With G0W0@ωB97X-D3(BJ)//ωB97X-D3(BJ), we obtain for gaseous GaMe(NHtBu) (name: (tert-butylamido)(methyl)gallium) (remark: not checked against measurements) a negative of the energy of occupied level 7 relative to vacuum, counted from the highest, degenerate levels grouped of 13.0 eV, a negative of the energy of occupied level 8 relative to vacuum, counted from the highest, degenerate levels grouped of 13.1 eV, a negative of the energy of occupied level 9 relative to vacuum, counted from the highest, degenerate levels grouped of 13.3 eV, a negative of the energy of occupied level 10 relative to vacuum, counted from the highest, degenerate levels grouped of 13.9 eV, a negative of the energy of occupied level 11 relative to vacuum, counted from the highest, degenerate levels grouped of 14.4 eV and a negative of the energy of occupied level 12 relative to vacuum, counted from the highest, degenerate levels grouped of 15.2 eV.
Calculations on gaseous TiCl2(NEt2) (name: dichloro(diethylamido)titanium) with G0W0@ωB97X-D3(BJ)//ωB97X-D3(BJ) (remark: not checked against measurements) yield a negative of the energy of occupied level 7 relative to vacuum, counted from the highest, degenerate levels grouped of 12.7 eV, a negative of the energy of occupied level 8 relative to vacuum, counted from the highest, degenerate levels grouped of 12.8 eV, a negative of the energy of occupied level 9 relative to vacuum, counted from the highest, degenerate levels grouped of 12.9 eV, a negative of the energy of occupied level 10 relative to vacuum, counted from the highest, degenerate levels grouped of 13.2 eV, a negative of the energy of occupied level 11 relative to vacuum, counted from the highest, degenerate levels grouped of 13.6 eV and a negative of the energy of occupied level 12 relative to vacuum, counted from the highest, degenerate levels grouped of 14.0 eV.
With G0W0@ωB97X-D3(BJ)//ωB97X-D3(BJ), we obtain for gaseous GeH3(SMe) (name: (methanethiolato)germane) a negative of the energy of occupied level 7 relative to vacuum, counted from the highest, degenerate levels grouped of 18.1 eV.
Calculations on gaseous GeBr2 (name: dibromogermylene) with G0W0@ωB97X-D3(BJ)//ωB97X-D3(BJ) yield a negative of the energy of occupied level 7 relative to vacuum, counted from the highest, degenerate levels grouped of 16.9 eV.